When YCuF5 in C2/c is calculated with r²SCAN, the bulk elastic modulus is 84 GPa.
When Pd5Bi in Cmme is calculated with r²SCAN, the D(EF) with spin-orbit interaction is 0.58 per eV per atom.
When Ti2RuPt5 in Pbam is calculated with r²SCAN, the D(EF) with spin-orbit interaction is 0.56 per eV per atom and the cohesive energy with SOC is 5.99 eV/atom.
When HfTa3Fe8 in R3m is calculated with r²SCAN, the formation enthalpy is -0.12 eV/atom.
We ran r2SCAN+rVV10 on KCdGeAs2 in P-1 and found that its 3p-projected electron count per K site in the occupied bands is 6.0, its potassium 3p band centre (filled states only, valence band top at zero) is -14.40 eV, its 4d-projected electron count per Cd site in the occupied bands is 10, its cadmium 4d band centre (filled states only, valence band top at zero) is -8.62 eV, its 4s-projected electron count per Ge site in the occupied bands is 1.3 and its germanium 4s band centre (filled states only, valence band top at zero) is -8.93 eV.
We ran r²SCAN on ordered Hf1.5Ti0.5Cu in P4mm and found that its D(EF) is 0.49 per eV per atom.
We ran r²SCAN on Na3PbIn3O8 in R-3m and found that its principal component of the electric field gradient at the indium site is 5.83 ×10²¹ V/m², its quadrupole asymmetry parameter for indium is 0.02, its In quadrupolar coupling constant CQ (absolute value) is 109 MHz and its position of the highest-frequency peak in the indium NQR spectrum is 18.1 MHz.
We ran r²SCAN on Pt2AuGe4 in R-3m and found that its avg. Bader vol. (Pt) is 21.0 Å^3, its avg. Bader vol. (Au) is 22.6 Å^3 and its avg. Bader vol. (Ge) is 16.1 Å^3.
We ran r²SCAN on Hf4PdPt3 in Pm and found that its single-crystal elastic constant C44 is 100 GPa, its single-crystal elastic constant C55 is 35.5 GPa, its single-crystal elastic constant C66 is 89.7 GPa, its single-crystal elastic constant C15 is 37.0 GPa, its single-crystal elastic constant C25 is -5.2 GPa and its single-crystal elastic constant C35 is -11.1 GPa.
When SrHBr3 in Pna21 is calculated with r2SCAN+rVV10, the H quadrupolar coupling constant CQ (absolute value) is 0.078 MHz and the position of the highest-frequency peak in the hydrogen NQR spectrum is 0.058 MHz.
We ran r²SCAN on Sr2Rh4PdSn3 in P-4m2 and found that its Rh–Sn nearest-neighbor distance is 2.61 Å, its Rh–Pd nearest-neighbor distance is 2.65 Å and its Sr–Rh nearest-neighbor distance is 3.36 Å.
We ran r²SCAN on C15 GdRh2 and found that its ratio of absorption cross-section to particle volume for a small sphere suspended in water at wavelengths of 400 to 700 nm is 13 μm²/μm³ and its ratio of absorption cross-section to particle volume for a small sphere suspended in water at wavelengths of 700 to 1350 nm is 3.0 μm²/μm³.